## Ti [P63/mmc], interstitial N, most stable site, N next to 6 Ti, N taken from NH3 with release of H2
PBEsol on rescaled r2SCAN geometries results
remark: the same calculation in r2SCAN missed its lab check on heats of solution
heat of solution without zero-point correction: -2.91 eV
energy of solution corrected for zero-point vibrations using r2SCAN frequencies: -3.32 eV

## HfN [Fm-3m], Mo on Hf's site, rich limits set by the pure elements or spontaneous vacancies, ignoring other compounds
optB86b-vdW on r2SCAN geometries results
remark: not checked against measurements
dissolution energy of Mo from bulk Mo (Hf-rich): 2.44 eV
dissolution energy of Mo from bulk Mo (N-rich): 0.78 eV

## NbAl3 (niobium trialuminide) [I4/mmm], point defect H_{i}, H absorbed from H2 gas into its preferred site, coordinated to 1 Nb and 4 Al
PBEsol on rescaled r2SCAN geometries results
remark: not checked against measurements
heat of solution without zero-point correction: 0.33 eV
energy of solution corrected for zero-point vibrations using r2SCAN frequencies: 0.38 eV

## Hf atom inserted into amorphous TaN, geometry-optimized from the largest cavities, site average
PBEsol on r2SCAN geometries results
remark: not checked against measurements; a learned potential made the glass
solution energy with respect to elemental bulk Hf: -1.34 eV